Crystal, Symmetry, Case, Method, Remark, Surface energy [J/m2]
AuCaSb (10-10), P63mc, film 16.1 angstroms in thickness, HSE06, doubtful: it includes the strain energy of another functional's geometry, 0.81